Calculated properties

rhombohedral BiFeO3 in R3c, Pt substituting for Fe, 1 in 8 / LDA / net spin moment of the cell: 4.003 μB / largest spin moment on one atom: 3.508 μB